Simulation summary

CaIn2F6 (C2/c)
functional: DFT (r2SCAN)
C46: -1.7 GPa

C16H10AuN6NaS6 (P21/c, #14)
functional: r2SCAN+rVV10
C46: -0.9 GPa

Ag8In (I4/mmm, #139)
functional: DFT (r2SCAN)
C11: 151 GPa
C12: 59.5 GPa
C13: 87.0 GPa
C33: 121 GPa
C44: 41.0 GPa
C66: 12.2 GPa

La2FePtO6 (P-1, #2)
functional: r2SCAN+U
C24: 0.2 GPa
C25: 9.3 GPa
C26: 18.3 GPa
C34: -2.7 GPa
C35: 3.9 GPa
C36: -1.0 GPa